When a near-interface Ge dangling bond backed by three Ge, GeO2 on Ge(111) (0.9 Å into the Ge from interface 2, total charge 0, reaction: Ge• + H2 → Ge-H + H) is calculated with LC-ωPBE (remark: one path at one site in one model; not checked against measurements), the reaction energy referenced to isolated reactants, with the products fully separated is 1.21 eV.
When S on O's site next to a vacancy of Si in alpha-quartz SiO2 (P3221) (charge +1, spin 1/2, about C1 symmetry) is calculated with DD-PBE0 on HSE06 geometries (remark: this charge is never the stable one), the combined contribution of all oxygen atoms to the net spin magnetisation is 0.45 electrons, the combined contribution of all sulfur atoms to the net spin magnetisation is 0.54 electrons and the combined contribution of all silicon atoms to the net spin magnetisation is 0.01 electrons.
When N on O's site next to Si on Al's site in alpha-Al2O3 (R-3c) (in its lowest form at each charge) is calculated with HSE06 (remark: not checked against measurements), the (0/2-) defect level above the top of the valence band is 7.32 eV, the pressure coefficient of the (0/-2) transition level relative to the valence band maximum is 42 meV/GPa and the rate of change with pressure of E_C − E_T for the (0/-2) level is 10 meV/GPa.
When the gas-phase ion-pair formation e⁻ + CoCp(C4H6) → Co(C4H6)⁺ + Cp⁻ + e⁻ (ligand: butadiene) is calculated with ωB97M-V//ωB97X-D3(BJ) (remark: not checked against measurements), the thermochemical reaction threshold ΔE(0 K) is 8.20 eV.
We ran r2SCAN molecular dynamics on one impact of a neutral 50 eV Ar atom on fluorinated monoclinic HfO2(-111), with 18.3 F per nm² (incident along the normal, aimed at a point 0.1 Å from the highest atom, which is F, on a line that passes 0.08 Å from F 1.8 Å above the top and 0.69 Å from Hf at the top, slab at 0 K, depths below the host's highest atom, negative above it) (remark: one trajectory, not a mean) and found that its projectile kinetic energy E_k at time 0.8 fs is 50.00 eV, its projectile kinetic energy E_k at time 5 fs is 49.85 eV, its projectile kinetic energy E_k at time 9.2 fs is 47.79 eV, its projectile kinetic energy E_k at time 13.7 fs is 33.65 eV, its projectile kinetic energy E_k at time 17.1 fs is 15.92 eV and its projectile kinetic energy E_k at time 22.4 fs is 1.70 eV.
When a C atom (in C6H18HfN3; bonded to 3 H and N; one of 6 alike) of the adsorbed product of the step O-H* + Hf(NMe2)4 → O-Hf(NMe2)3* + HNMe2 on hydroxylated hexagonal La2O3(0001), with 10.0 OH per nm² (coverage 0.83 per nm²) is calculated with PBEsol ΔSCF on r2SCAN+rVV10 geometries (remark: not checked against measurements; one of several forms of this termination; the surface is metastable, as it has a lower form; the product may have lower forms; a little less sure, as it converged slowly), the C 1s core-level shift (CLS) vs. C bonded to 3 H and N in gas-phase TDMAH, averaged over 8 such atoms is -2.03 eV.
When the exit-channel complex of the gas-phase WO(CH3)2F2 + Al(CH3)3 → WO(CH3)3F + Al(CH3)2F ligand exchange (singlet) is calculated with ωB97X-V, the scissile W–F bond distance is 2.31 Å, the W–F Mayer BO (bond cleaved in the reaction) is 0.23, the scissile Al–C bond distance is 3.53 Å, the Al–C Mayer BO (bond cleaved in the reaction) is 0.00, the d(W–C) for the bond formed by the reaction is 2.11 Å and the MBO(W–C) for the bond formed during the reaction is 1.11.
When a defect pair of an O vacancy and F on the O site in α-quartz GeO2 (P3_121) (charge -1, atom: Ge with 3 O at 1.78 to 1.79 Å and 1 Ge at 2.48 Å, 1.5 Å from the defect) is calculated with r2SCAN ΔSCF (remark: such values missed their lab check), the ΔE_B(Ge 2p) relative to the perfect crystal is -1.18 eV, the initial-state Ge 2p binding-energy shift with respect to the pristine crystal is -0.71 eV and the final-state relaxation contribution to the Ge 2p BE shift from the perfect-lattice value is -0.47 eV.
We ran r2SCAN+rVV10 on the etch step *GaF2 + HCl(g) → *GaF2-Cl + H (on 1 N), where Cl is shared with Ga and Ga (HCl splitting its H-Cl bond) on GaN(0001) with 3 F per 4 outermost Ga atoms (1.05 nm² cell) (remark: not checked against measurements; other bonds change too; the polar slab has an unscreened field) and found that its E(product) − E(separated reactants) is -1.02 eV.
We ran HSE06 on Sb on the Zn site in sphalerite ZnTe (in its lowest form at each charge) (remark: not checked against measurements) and found that its ΔE^f (q = +2, E_F = E_v, hydrostatic, ΔV/V_0 = -1.5%) is 141 meV, its ΔE^f (q = +2, E_F = E_v, hydrostatic, ΔV/V_0 = +1.5%) is -137 meV, its E_f(ε) − E_f(0) for charge state q = +2 with E_F at the VBM, biaxial strain ε = -2% in the (001) plane, most favorable orientation is 286 meV, its E_f(ε) − E_f(0) for charge state q = +2 with E_F at the VBM, biaxial strain ε = +2% in the (001) plane, most favorable orientation is 19 meV, its change in defect formation energy at -1% strain under uniaxial stress along [110] for charge state +2, most favorable orientation, Fermi level at the VBM is 136 meV and its change in defect formation energy at +1% strain under uniaxial stress along [110] for charge state +2, most favorable orientation, Fermi level at the VBM is 5 meV.
We ran HSE06 ΔSCF on r2SCAN geometries on an O atom (neighbours Zn at 1.89 Å (which has 4 O), Zn at 1.92 Å (4 O), Zn at 2.00 Å (4 O), Zn at 2.13 Å (3 O); 3.31 Å from the defect) at an O vacancy (charge 0; the missing O was bonded to 1 Ga and 2 Zn; nearest metals Zn at 1.6 Å, Zn at 1.6 Å, Ga at 1.6 Å, Zn at 3.3 Å and Zn at 3.4 Å) in a-GaZnO (Ga:Zn = 1:2) (remark: not checked against measurements; a learned potential made the glass) and found that its O 1s chemical shift in binding energy, referenced to the average of all O sites in the defect-free film is -0.20 eV.
When N on O's site with added H near the interface of amorphous HfO2 on amorphous In3GaZn2O8 (2.6 Å into the amorphous In3GaZn2O8 from interface 1) is calculated with HISS (remark: one site in one model; includes a wider rearrangement of the stack; its depth differs with its charge; the passivant doesn't stay bonded at the defect; not checked against measurements), the energy required to remove the H atom to a free neutral atom at fixed defect charge +4 is 2.99 eV and the energy required to remove the H atom to a free neutral atom at fixed defect charge +3 is 3.79 eV.
We ran r2SCAN+rVV10 on SiMe3(NMe2) adsorbed on bare Ge(111), with adatoms and rest atoms (2×2) (coverage 0.60 per nm², intact) and found that its Bader charge on the adsorbate (net, positive for electron loss) is 0.15 e and its vacuum level shift upon adsorption is -1.15 eV.
We ran rev-vdW-DF2 on HCOO adsorbed on the Ir(100) surface (remark: this method missed its lab check) and found that its formation energy taking H2O(g), CH4(g) and H2(g) as reference states is 0.96 eV.
When a defect pair of the H interstitial and Hf on the Al site in wurtzite AlN (charge 0, atom: N with 4 Al at 1.91 to 1.94 Å, 3.0 Å from the defect) is calculated with r2SCAN, the N Bader charge q (ground state) is -2.39 e and the shift in the QTAIM atomic charge of N from its value in the defect-free crystal is 0.01 e.
When a defect pair of Y on the Zr site and Ge on the Zr site in monoclinic ZrO2 (P2_1/c) (charge 0, spin 1/2, about C1 symmetry) is calculated with DD-PBE0 on HSE06 geometries (remark: a lower, rearranged state exists), the combined contribution of all germanium atoms to the net spin magnetisation is -0.01 electrons, the combined contribution of all oxygen atoms to the net spin magnetisation is 1.03 electrons, the combined contribution of all yttrium atoms to the net spin magnetisation is 0.01 electrons and the combined contribution of all zirconium atoms to the net spin magnetisation is -0.03 electrons.
When a C atom (bonded to 3 H and C; one of 2 alike) of intact adsorbed ZnEt2 on NiSi(010) (clean surface, Pnma indexing, b = shortest axis) (coverage 0.44 per nm²) is calculated with r2SCAN+rVV10 (remark: the thin slab distorts; the surface is metastable, as it has a lower form; at best metastable, as a reacted form is lower), the d_min(C–H) is 1.09 Å, the longest C–H bond length is 1.10 Å, the d(C–C) is 1.52 Å and the vertical position with respect to the top non-H surface atom prior to adsorption is 2.8 Å.
We ran DD-r2SCAN on a defect pair of a N-on-O antisite defect and B on the Si site in sinoite (Si2N2O) (in its lowest form at each charge) (remark: the supercell may bias an open shell's anisotropy; not checked against measurements) and found that its algebraically smallest eigenvalue of P_ij, the elastic dipole tensor, in the -1 charge state with E_F at the valence-band edge (positive if the crystal expands) is -4.7 eV, its intermediate principal component of the defect elastic dipole in charge state -1, Fermi energy at the valence-band maximum, positive for a defect that expands the host is -3.7 eV and its elastic dipole tensor, max. principal value (q = -1, E_F at VBM, > 0 for expansion) is -0.5 eV.
We ran ωB97M-V/SMD//B3LYP-D4 on the first transition state in the aqueous cleavage of the In-P bond of In(OH)2(H2O)-PH2 (a cluster model of InP) by OH⁻ (1 further explicit water, etchant at 1 mol/L, hydrolysis; at this point: In-P breaks) and found that its In-P Wiberg bond order (bond to the leaving group) is 0.19, its charge of the central In in Knizia's intrinsic atomic orbital scheme is 1.50 e and its IAO partial charge of the leaving phosphorus atom is -0.64 e.
When an In atom (with a share of the trapped electrons; neighbours O at 2.13, 2.13, 2.28 and 2.31 Å; nearest metal In at 2.91 Å; 1.91 Å from the defect) at an O vacancy with one H 3.4 Å away (charge -1; as H on metal; the missing O was bonded to 2 In, 1 Ga and 1 Zn; the metals nearest to the vacant site are In at 1.9 Å, In at 1.9 Å, In at 2.5 Å, Zn at 2.5 Å and Ga at 3.3 Å) in amorphous 3:1:1 indium-gallium-zinc oxide is calculated with r2SCAN ΔSCF (remark: not checked against measurements; a learned potential made the glass; metals trap two of the electrons, and in HSE06 such forms are almost never as stable as charge +1; without the cell's charged background, about 0.2 eV higher per unit of positive charge), the In 3d chemical shift in binding energy, referenced to the average of all In sites in the defect-free film is -0.23 eV.
When an ordered monolayer of the carboxylic acid C8H8O2 (R-COOH → RCOO* + ½ H2, R = benzyl) on bare (111)-oriented platinum surface is calculated with BEEF-vdW on rev-vdW-DF2 geometries (remark: not checked against measurements; a small difference, which magnifies errors), the incremental reaction energy per added molecule (3.75 → 4.28 nm⁻², negative if exothermic) is 2.4 eV and the incremental reaction energy per added molecule (4.28 → 5.00 nm⁻², negative if exothermic) is 0.4 eV.
We ran PBEsol on HSE06 geometries on Si on In's site next to a vacancy of In in zinc-blende InP (F-43m) (charge -1, spin 1/2, about C1 symmetry, nucleus: In with 4 P at 2.54 to 2.57 Å, 2.55 Å from the atom with the most spin) and found that its atomic spin population (Voronoi partitioning) is 0.008 electrons.
We ran r2SCAN+rVV10 on the band of the C-H stretch of CH3 bonded to Mo and Si (the 2nd highest in wavenumber of 3 such; one mode per cell) at the reacting site before the step F* + SiMe3* → SiMe3F (earlier: SiMe3F dissociates at its bond to F) on Mo(110) with no preadsorbed species (1.1 nm² cell) and found that its d_avg of the bonds involved in the stretching mode is 1.124 Å and its Cartesian spring constant between the bonded atoms along the internuclear axis is 21.9 eV/Å².
We ran r2SCAN on a freestanding [100]-oriented nanowire, 0.93 nm in diameter, of W2N (I4_1/amd) (24 atoms per repeat, as W16N8, 300 K, current along the wire, by projection on atomic spheres) and found that its relative contribution of under-coordinated atoms to the ballistic conductance is 36.0 %.